Computed values

trigonal NbSSe in No. 164, substitutional As impurity at the Se site, 1 in 8 / PBE+D3(BJ) / substitution energy: 1.69 eV